Calculated properties

- C diffusion along the coincidence interface between Cu (111) and the N-terminated (0001) face of WC-type TaN, 4:3 coincidence cell, rotation angle 30°, TaN strained by -0.6% and -0.6%: r²SCAN (remark: this method missed its lab check; an idealized interface) relative stability of substitutional C (energy above the lowest-energy C state there) 0.00 eV, relative stability of the C interstitial (energy above the lowest-energy C state there) 0.28 eV
- diamond cubic Si, Pt–C defect pair (Pt_Si–Cᵢ), total magnetic moment 0 μB for q = 0 and 1 μB for q = -1, metastable configuration at q = -1: HISS + one-dimensional multiphonon theory with HSE06 coupling (remark: the same atoms are lower as another defect; the spin is unsure; from an extrapolated curve; other routes probably dominate; such values missed their lab check badly, and real capture can be far faster) electron trapping cross-section at 300 K, direct multiphonon mechanism, trap charge 0 before capture 4.7e-21 cm²
- germanium (100) surface in the 2×1 reconstruction with one hydrogen atom at each end of every dimer, etch step F2(g) → F (on a further Ge) + F (on the site's neighbour H), with the surface's Ge-H (the named bond) parted, which frees HF (the first reaction of F2 near the Ge-H end group's bond of (*Ge)2(*GeH)GeH), lateral cell size: 1.28 nm²: RPBE//r2SCAN+rVV10 (remark: not checked against measurements) reaction energy ΔE_r (product relative to isolated reactants) -4.04 eV
- O vacancy near the interface of SiO2 on Si3N4 (model 2), interface 1, depth 5.4 Å into a-SiO₂, 2 silicon neighbors: HSE (remark: one site in one model) net spin magnetic moment in charge state 0 0.00 μ_B, shortest Si-Si distance across the vacancy in charge state 0 2.38 Å
- O-site F in amorphous In-Zn mixed oxide ([In]:[Zn] = 1:3): r²SCAN (remark: a learned potential made the glass; not checked against measurements; a lower hop is often missed; one hop doesn't show how mobile it is) std. dev. over sites of the minimum single-hop F migration energy, charge state +1 0.47 eV
- hydroxylated α-Al2O3(0001), with 15.3 bridging OH per nm², band of the O-H stretch of hydrogen-bonded OH bonded to two Al and Ru (the higher in wavenumber of 2 such; one mode per cell) at the reacting site after the step O-H* + Ru(EtCp)2 → O-Ru(EtCp)* + EtCpH, 1.4 nm² cell: r2SCAN+rVV10 (remark: such values missed their lab check in r2SCAN+rVV10; the product may have lower forms) harmonic frequency ω 3634 1/cm, vibrational wavenumber in the harmonic approximation with hydrogen exchanged for deuterium 2646 1/cm
- 4H-SiC, Cl–P defect pair (Cl_C–P_Si), 4H, q = +2, sites: C (4 Si at 1.89 Å) and Si (4 C at 1.89–1.90 Å): r²SCAN (remark: such values missed their lab check) initial-state C 1s core-level binding-energy shift relative to the perfect crystal, averaged over 2 atoms 2.1 Å from the defect center 1.23 eV, initial-state C 1s core-level binding energy shift relative to the pristine crystal for an atom 2.2 Å from the defect center 1.49 eV, initial-state Si 2p BE shift vs. pristine bulk (one atom at 3.0 Å from the defect center, lower-valued of 2 distinct environments there) 1.03 eV, silicon 2p initial-state chemical shift in binding energy, referenced to the perfect lattice and averaged over the 3 atoms in the higher-valued of 2 distinct sets lying 3.0 Å from the centre of the defect 1.62 eV, initial-state C 1s BE shift vs. pristine bulk (one atom at 3.4 Å from the defect center, lower-valued of 2 distinct environments there) 0.97 eV, initial-state C 1s core-level shift (CLS, binding-energy scale) from pristine bulk for one atom in the shell 3.4 Å from the defect center, higher in value of the shell's 2 site classes 1.05 eV
- aqueous cleavage of the Si-O bond of Si-OH at a corner of the cage Si4O6, whose other corners bear H (a cluster model of SiO2) by water, associative pathway in pure water, 3 extra explicit H2O: r2SCAN-D4/SMD//B3LYP-D4 (remark: this method missed its lab check; in ωB97M-V/SMD it lies below a neighboring minimum, so is no barrier from that side) ΔG‡(TS2, H transfer) measured from the separated reactants at 25 °C 27.5 kJ/mol, Gibbs free energy change at 25 °C from the isolated reactants to the third transition state (transfer of hydrogen) 28.4 kJ/mol
- elementary step CH₃CH₂I* → C₂H₅* + I* on I-covered Rh(111) with 5.0 preadsorbed I atoms per nm², periodic surface cell of 1.01 square nanometres: rev-vdW-DF2 (remark: this method missed its lab check on clean surfaces' barriers; any barrier to entering the layer is left out) transition-state energy relative to the gas-phase reactant 0.15 eV
- zb-AlN:Sr,Zr with Sr on 8.33% and Zr on 8.33% of cation sites, unstressed, disorder represented by a single Al₄₀Sr₄Zr₄N₄₈ quasirandom cell: HSE06 on r2SCAN+rVV10 geometries (remark: not checked against measurements) ΔE vs. wurtzite (B4) 56.0 meV per formula unit
- amorphous indium gallium oxide with an atomic In:Ga ratio of 2:1, In atom (bonded to 6 O; 3.62 Å from the defect) at an O vacancy holding one H (charge +1; as H on metal; the missing O was bonded to 4 In; nearest metals In at 2.2 Å, In at 2.2 Å, In at 2.4 Å, In at 2.6 Å and In at 3.6 Å): r²SCAN (remark: such values missed their lab check, which had only other elements; a learned potential made the glass) ¹¹⁵In quadrupolar coupling constant C_Q -158 MHz, electric-field-gradient (EFG) asymmetry η 0.71
- amorphous Ga-Zn oxide (Ga:Zn = 5:1), Ga atom (bonded to 6 O; 3.53 Å from the defect) at an O vacancy (charge 0; the missing O was bonded to 3 Ga and 1 Zn; nearest metals Ga at 1.6 Å, Ga at 1.8 Å, Ga at 2.1 Å, Zn at 2.7 Å and Ga at 3.5 Å): r²SCAN (remark: such values missed their lab check; a learned potential made the glass) ⁷¹Ga quadrupolar coupling constant C_Q 13.6 MHz, electric-field-gradient (EFG) asymmetry η 0.47
- surface reaction SiF₂N(CH₃)₂(a) → N(CH₃)₂(a) + SiF₂(a) on NiSi(010) terminated by both Ni and Si atoms (cell with b < a < c): harmonic transition-state theory on rev-vdW-DF2 (remark: this method missed its lab check on barriers) log10(k_1/s⁻¹), forward step, T = 200 °C 6.3, log10(k_1/s⁻¹), forward step, T = 300 °C 7.5, log10(k_1/s⁻¹), forward step, T = 400 °C 8.3, log₁₀(k_−1/s⁻¹), reverse step, per site with θ = 1 for each reacting adsorbate, T = 300 °C 7.7
- slab of Si₀.₅Ge₀.₅(100)-(2×1) with one Cl at each end of every surface dimer, one impact of a neutral 25 eV Kr atom, incident along the surface normal, on a trajectory passing 0.53 Å from the Cl atom 2.0 Å above the top and 1.22 Å from the Ge atom at the top, substrate at 0 K: PBEsol on r2SCAN geometries (remark: not checked against measurements; one trajectory, not a mean) net energy change of the relaxed slab plus any departed species at rest, relative to the pristine slab and the free projectile 4.56 eV
- amorphous indium gallium oxide with an atomic In:Ga ratio of 1:5, O atom (neighbours Ga at 1.85 Å (which has 4 O), Ga at 1.87 Å (4 O), Ga at 2.04 Å (5 O); 2.33 Å from the defect) at interstitial H (charge -1; as H on metal; nearest metals Ga at 1.5 Å, Ga at 2.7 Å, Ga at 2.9 Å, In at 3.2 Å and Ga at 3.3 Å): HSE06 ΔSCF on r2SCAN geometries (remark: not checked against measurements; a learned potential made the glass; usually not the lowest form at this charge; includes a lasting rearrangement of the glass; without the cell's charged background, about 0.2 eV higher per unit of positive charge) core-electron binding energy shift ΔCEBE of O 1s from the O mean in the defect-free film -0.22 eV
- reaction of Hf(CH₃O)₃F with CH₃OH to form Hf(CH₃O)₄ and HF in the gas phase: CCSD(T)//ωB97X-D3(BJ) (remark: the same calculation in ωB97M-V missed its lab check on transition metals' reaction enthalpies) H(products) − H(reactants) at 298 K 42.4 kJ/mol